Calculated properties

Compound, System, Method, Peak restoring force on O [eV/Å], O rise at F_max [Å], "θ_exit (from the surface normal, as the O comes clear) [deg]", Parallel kinetic energy E_∥ of O on clearing the surface [eV], Total kinetic energy of the slab atoms at the moment the O comes clear [eV], Maximum atomic displacement in the slab as the O atom clears the surface [Å]
bare wz-ZnO(10-10), "recoil ejection of O from the surface, kick along the outward normal to the O atom, which has 4 O-Zn bonds to the surface and lies 0.99 Å below the highest atom, 1.34 nm² cell at 0 K, one trajectory after a recoil of 8.016 eV", r²SCAN molecular dynamics, 4.28, 1.96, 18, 0.04, 0.75, 0.55